r²SCAN+rVV10 predicts that CsTl2BiBr6 (cesium thallium bismuth bromide) (space group R3) has a me* of 2.40 mₑ. r²SCAN+rVV10 predicts that C6H12CaO14P2 (space group P-1) has a me* of 3.60 mₑ. r²SCAN+rVV10 predicts that C14H6Br2S4 (space group P21/c) has a me* of 4.50 mₑ. r²SCAN+rVV10 gives TiTl2I2Cl4 (space group I4/mmm) a me* of 2.70 mₑ. r2SCAN meta-GGA predicts that CaRu(BO3)2 (space group R-3) has a me* of 6.80 mₑ. r2SCAN meta-GGA gives Tl2Cr2TeS6 (space group C2/m) a me* of 0.63 mₑ. r²SCAN+rVV10 predicts that C18H15AlCl3P (space group P-1) has a me* of 9.40 mₑ. r²SCAN+U gives Cs2Ni3F8 (space group C2/m) a me* of 36.00 mₑ. r²SCAN+rVV10 predicts that Ba6AsN2Br3 (space group C2/m) has a me* of 0.70 mₑ. r2SCAN meta-GGA gives SrP3N6H (space group P21/c) a me* of 1.10 mₑ. r²SCAN+rVV10 gives InHCl (space group I4/mmm) a me* of 0.69 mₑ. r²SCAN+rVV10 gives C22H28MnN6O10S2 (space group P-1) a me* of 5.40 mₑ. r²SCAN+rVV10 gives C2H6ClN5 (space group P212121) a me* of 7.90 mₑ. r2SCAN meta-GGA gives YAgMo2O8 (yttrium silver molybdenum oxide) (space group P-1) a me* of 1.90 mₑ. r²SCAN+rVV10 gives C8H18N8O4S2 (space group P21/c) a me* of 5.70 mₑ. r²SCAN+rVV10 predicts that Ca2HgAs2 (calcium mercury arsenide) (space group Cmc21) has a me* of 0.15 mₑ. r²SCAN+rVV10 predicts that H3OF (space group Pnma) has a me* of 0.54 mₑ. r²SCAN+rVV10 predicts that BaB2H6 (space group R3m) has a me* of 0.95 mₑ. r²SCAN+rVV10 gives K3NaTl2Cl6 (space group C2/m) a me* of 0.66 mₑ. r²SCAN+rVV10 gives TaNbS4 (tantalum niobium sulfide) (space group Pm) a me* of 2.40 mₑ. r²SCAN+rVV10 gives K2NpPuTe4 (potassium neptunium plutonium telluride) (space group P2/m) a me* of 6.50 mₑ. r2SCAN meta-GGA gives Prussian blue analogue CsMnCrC6N6 a me* of 11.00 mₑ. r²SCAN+rVV10 predicts that FrHTe (space group Amm2) has a me* of 0.28 mₑ. r2SCAN meta-GGA gives TlPd2Se3 (thallium palladium selenide) (space group P-3m1) a me* of 0.32 mₑ. r²SCAN+rVV10 gives Na4CeY3Se8 (sodium cerium yttrium selenide) (space group R-3m) a me* of 0.65 mₑ. r2SCAN meta-GGA gives Cs2Rb3ReO6 (cesium rubidium rhenium oxide) (space group C2/m) a me* of 0.95 mₑ. r²SCAN+U gives LiPbVCl6 (lithium lead vanadium chloride) (space group P312) a me* of 31.00 mₑ. r2SCAN meta-GGA gives SrHfN2 (space group P4/nmm) a me* of 0.35 mₑ. r2SCAN meta-GGA predicts that HgSbF6 (space group P42/mcm) has a me* of 0.88 mₑ. r2SCAN meta-GGA gives Na2Cr2O7 (sodium chromium oxide) (space group P-1) a me* of 8.80 mₑ. r2SCAN meta-GGA predicts that NaCa3RuO6 (sodium calcium ruthenium oxide) (space group R-3c) has a me* of 9.30 mₑ. r²SCAN+U gives Ca2VWO6 (calcium vanadium tungsten oxide) (space group P21/c) a me* of 1.30 mₑ.